DFT results

formula; space group; system; functional; calculated E_g (direct) [eV]; experiment
Al5InP6; Pmm2; -; GW (G₀W₀@PBE); 2.057; -
SnTiS3Se; P3m1; -; PBEsol; 0.286; -
GeSi5N8; Pm; +2.25% shear strain between [010] and [001]; PBEsol; 4.147; -
PbSnSSe; -; two-dimensional (2D) nanosheet, +2.25% biaxial strain in its plane; r2SCAN; 1.209; -
rocksalt MgSe; -; -1.2% biaxial strain in the (111) plane; GW (G₀W₀@PBE); 3.978; unstrained MgSe (zinc blende, F-43m): band gap = 4.05 eV (300 K)
10H-ZnS; P63mc; +3% biaxial strain in the (10-10) plane; PBE; 1.700; unstrained ZnS (sphalerite, F-43m): band gap = 3.6 eV
Al4PSbAs2; I-4; +2.4% biaxial strain in the (001) plane; revPBE+D3(BJ); 1.029; -
CdBr2; -; sheet; HSE06@PBE; 4.303; -
HfTiPb2O6; Amm2; -; PBEsol; 2.247; -
InGaAlAs3; P3m1; -; HSE06; 0.735; -
WMoO4; P-6m2; -; HSE06@PBE; 2.059; -
zinc-blende HfC; F-43m; -; LDA; 0.193; -
In2AlAs3; Imm2; on the lattice of In2AlP3; HSE06@PBE; 1.741; -
Al2Sc3YN6; Cm; -1.5% uniaxial strain along [001], other dimensions held; PBE; 0.650; -
Ti2HfBa3O9; Pmm2; -2.4% biaxial strain in the (100) plane; PBE; 2.532; -
Al2Ga3InP6; Pm; -; WC; 1.453; -